rev-vdW-DF2 predicts that the elementary step *Ni(CH3C(O)CHC(CH2)O)(acac) → *Ni(acac) + *CH3C(O)CHC(CH2)O over Ni(111) (acac: acetylacetonate) (remark: this method missed its lab check) has an activation energy from the adsorbed reactant of 0.98 eV.
r2SCAN+rVV10 gives a surface Si atom (bonded to 3 Si, and to N of the adsorbate; 0.2 Å below the adsorbate-free surface's top heavy atom) beside reacted SiMe3(NHSiMe3) (split into C3H9Si (on Si) and C3H10NSi (on Si)) on adsorbate-free Si(100) with buckled Si-Si dimers in a p(2×2) arrangement (coverage 0.85 per nm²) (remark: other products may be lower) a shortest Si–Si bond of 2.37 Å, a maximum bond distance r_max(Si–Si) of 2.45 Å and a bond length between surface Si and adsorbate N of 1.73 Å.
HISS gives a Si dangling bond (backed by three Si, a centre of the Pb family) near the interface of Si(111) surface covered with SiO2 (0.9 Å into the Si from interface 2) (remark: one site in one model; the same calculation in HSE06 failed its lab check) an effective correlation energy U_eff at charge state 0 of 1.09 eV.
ωB97M-V//ωB97X-D3(BJ) gives the gas-phase ion-pair formation e⁻ + SiMe3I → SiMe2I⁺ + CH3⁻ + e⁻ (remark: not checked against measurements) a thermochemical threshold at 0 K of 10.43 eV.
r2SCAN gives tetragonal Hf3Si2 (space group P4/mbm, tetragonal) (r2SCAN structure) an average carrier speed at the Fermi level of 3.85 ×10⁵ m/s.
r2SCAN+rVV10//rev-vdW-DF2 gives rhombohedral Al4C3 (space group R-3m, rhombohedral) (remark: not checked against measurements) a harmonic formation enthalpy at 298 K of -0.242 eV atom⁻¹.
optB88-vdW//rev-vdW-DF2 predicts that CH3F adsorbed on Ir(211) (remark: the same calculation in rev-vdW-DF2 missed its lab check on binding energies) has a G_ads (harmonic), 10 Pa, 200 °C of 0.64 eV, a G_ads (harmonic), 10 Pa, 300 °C of 0.84 eV and a G_ads (harmonic), 10 Pa, 400 °C of 1.04 eV.
PBEsol on HSE06 geometries predicts that a B–O defect pair (B_Si–O_C) in 4H-SiC (4H polytype, charge 0, spin 1/2, on the hexagonal site of C and the quasi-cubic site of Si, about Cs symmetry, nucleus: Si with 4 C at 1.88 to 1.90 Å, 2.64 Å from the atom with the most spin, mean of 2 alike) has a spin density integrated over the atom's Voronoi cell of 0.029 electrons.
ωB97X-D3(BJ) gives the transition state of the gas-phase ligand exchange Ir(MeCp)(chd) + AlCl3 → Ir(chd)Cl + Al(MeCp)Cl2 (singlet path, step 1 of 2; chd: 1,3-cyclohexadiene) a r_Al–C (bond formed during the reaction) of 2.12 Å and a MBO of the Al–C bond that forms in the reaction of 0.67.
harmonic transition-state theory on rev-vdW-DF2 predicts that surface decomposition of CH3O* to CH3* + O* on the Si termination of NbSi2(10-12) (remark: this method missed its lab check on barriers; a structure isn't fully relaxed; the surface itself rearranges) has a log10 of the rate constant of the forward reaction in s⁻¹ at 200 °C of -0.2, a log10 of the rate constant of the forward reaction in s⁻¹ at 300 °C of 2.3 and a log10 of the rate constant of the forward reaction in s⁻¹ at 400 °C of 4.0.
r2SCAN-D4//ωB97M-V predicts that the gas-phase reaction AlH2(hfac) → Al(hfac) + H2 (hfac: hexafluoroacetylacetonate) (remark: the same calculation in ωB97M-V missed its lab check on main-group barriers; the program warned about an electronic state) has an enthalpy of activation at 298 K for a single step of 299.4 kJ/mol.
binary-encounter-Bethe (BEB) theory on Hartree-Fock orbitals with an ωB97M-V threshold predicts that gaseous RhCl3 (name: rhodium trichloride) (remark: not checked against measurements; Hartree-Fock's electronic state may differ from DFT's; a ground state's spin is unsure) has a total ionization cross section at an incident electron energy of 100 eV of 13.4 Å², a total ionization cross section at an incident electron energy of 200 eV of 10.7 Å², a total ionization cross section at an incident electron energy of 500 eV of 6.33 Å² and a total ionization cross section at an incident electron energy of 1000 eV of 3.85 Å².
DD-PBE0 on HSE06 geometries gives a N interstitial (N_i) in AlN (charge +1, spin 1, about Cs symmetry) a sum of Al atomic spin populations of 0.14 electrons and a sum of N atomic spin populations of 1.86 electrons.
r2SCAN predicts that a Si interstitial (Si_i) in beta-Si3N4 (in its lowest form at each charge) (remark: not checked against measurements) has a lowest eigenvalue of the elastic dipole tensor in charge state +2, with the Fermi level at the VBM (positive for lattice expansion) of -0.2 eV, an elastic dipole P_mid (intermediate eigenvalue, positive for outward expansion of the crystal), charge +2, E_F = VBM of 9.7 eV and a P_max(q = +2, E_F = E_VBM), largest eigenvalue of the elastic dipole tensor (positive = expansion) of 11.4 eV.
ωB97M-V//ωB97X-D3(BJ) predicts that Cl⁻ formation from gas-phase TaCl4(O2CH)⁻ by neutral loss of TaCl3(O2CH) (remark: not checked against measurements) has a dissociation energy at 0 K of 2.79 eV.
r2SCAN-D4//ωB97X-D3(BJ) predicts that dissociative ionization of gaseous GeF2(NH2)2 into GeF(NH2)2 + F⁺ + 2 e⁻ by electron impact (remark: not checked against measurements) has a thermochemical threshold at 0 K of 22.96 eV.
ωB97M-V/SMD//B3LYP-D4 predicts that the aqueous Si(SiH3)2(OH)-GeH3 + F⁻ reaction (Si–Ge cleavage, SiGe cluster model) (3 further explicit waters, etchant at 1 mol/L, associative path) (remark: this method missed its lab check) has a ΔG_RC relative to isolated reactants (T = 25 °C) of 17.1 kJ/mol, a ΔG‡(TS1) vs. separated reactants (Si–F formation, 25 °C) of 46.0 kJ/mol, a relative free energy ΔG of the adduct IM1 at 25 °C (separated reactants taken as zero) of 25.1 kJ/mol, a relative Gibbs energy ΔG of INT2 (bond cleaved, incoming group bound to the central atom, 25 °C, separated reactants as zero) of 25.8 kJ/mol, a Gibbs free energy of TS3 (H transfer) relative to the separated reactants at 25 °C of 45.7 kJ/mol and a Gibbs free energy of the product complex relative to the separated reactants at 25 °C of -41.2 kJ/mol.
r2SCAN+rVV10//rev-vdW-DF2 predicts that the surface reaction SiH3Cl_ad → SiH3_ad + Cl_ad on Si-precovered, Si-terminated C54-TiSi2(111) (8.8 Si_ad nm⁻²) (1.36 nm² cell) (remark: the same calculation in rev-vdW-DF2 missed its lab check on clean surfaces' barriers) has an activation energy from the adsorbed reactant of 0.63 eV, an E_a of the reverse step, with the products adsorbed apart as the reference of 1.23 eV and an apparent activation barrier, referenced to the gas-phase reactant of 0.31 eV.
scalar-relativistic r2SCAN predicts that an isolated P⁰–Sb⁰ atom pair (lowest electronic state found) has an energy of the highest occupied orbital at an internuclear distance of 0.25 Å of -6.02 eV, an energy of the highest occupied orbital at an internuclear distance of 0.3 Å of -7.44 eV, an energy of the highest occupied orbital at an internuclear distance of 0.35 Å of -3.09 eV, an energy of the highest occupied orbital at an internuclear distance of 0.45 Å of -2.03 eV, an energy of the highest occupied orbital at an internuclear distance of 0.5 Å of -1.72 eV and an energy of the highest occupied orbital at an internuclear distance of 0.6 Å of -3.23 eV.
r2SCAN+rVV10 predicts that bilayer PtS2 in antiparallel alignment as it slides from the AbC AcB to the AbC BaC configuration (under a vertical pressure of 4 GPa, sites lettered from the bottom, anions in capitals) (remark: not checked against measurements) has a lattice constant set equal to that of the freestanding monolayer of 3.527 Å, a change in the electrostatic potential step (top vacuum minus bottom vacuum) of -320.4 mV, a switchable vertical polarization in 2D (half the absolute difference in areal dipole density between the two states) of 1.418 pC/m, an interlayer sliding barrier of 53.94 meV per unit cell, a barrier height per unit area along the sliding path of 5.006 meV/Å^2 and a max. interlayer shear stress of 1227 MPa.
DD-PBE0 on r2SCAN geometries gives Al interstitial in a-TeO2 (charge +3, Fermi level at mid-gap, mean over cells' lowest sites) (remark: not checked against measurements; a learned potential made the glass) an incorporation energy relative to an isolated Al atom of -8.94 eV.
r2SCAN predicts that an O atom (bonded to 2 In and 1 Ga; 3.02 Å from the defect) at an O vacancy holding one H (charge -1; as H on metal; the missing O was bonded to 2 In and 1 Ga; nearest metals Ga at 1.7 Å, In at 2.3 Å, In at 2.4 Å, Ga at 3.1 Å and In at 3.2 Å) in a-InGaO (In:Ga = 1:1) (remark: such values missed their lab check; a learned potential made the glass; metals trap two of the electrons, and in HSE06 such forms are almost never as stable as charge +1) has a C_Q(¹⁷O) of 5.77 MHz and a quadrupolar asymmetry parameter η_Q of 0.40.
r2SCAN+rVV10 predicts that a C atom (in C3H9HfNO; bonded to 2 H, N and C) of the adsorbed product of the step (O)2Hf(NEtMe)2* + H2O → (O)2Hf(NEtMe)(OH)* + HNEtMe (earlier: Hf(NEtMe)4 binds at O-H and loses NEtMe as HNEtMe, then the grafted group loses NEtMe as HNEtMe to another O-H) on hydroxylated monoclinic HfO2(-111), with 2.3 terminal OH and 2.3 bridging OH per nm² (coverage 0.76 per nm²) (remark: the product may have lower forms) has a bond length d(C-H) of 1.10 Å, a bond length d(C-N) of 1.45 Å, a C–C bond length of 1.52 Å and a vertical offset Δz from the highest non-H atom of the pre-adsorption surface of 3.0 Å.
LAK on r2SCAN geometries predicts that an O atom (bonded to 4 In; 2.86 Å from the defect) at interstitial H (charge -1; as a hydroxyl; nearest metals In at 2.4 Å, In at 2.5 Å, In at 2.6 Å, In at 2.9 Å and In at 3.1 Å) in amorphous In-Ga-Zn oxide (In:Ga:Zn = 10:1:1) (remark: such values missed their lab check; a learned potential made the glass; it may ionize in a larger cell; metals trap two of the electrons, and in HSE06 such forms are almost never as stable as charge +1) has a C_Q(¹⁷O) of 1.90 MHz.